Calculated properties

NbV3B4 (Cm) by RPA@r2SCAN → formation energy referenced to the Cmcm phases of NbB and VB 40.99 meV/atom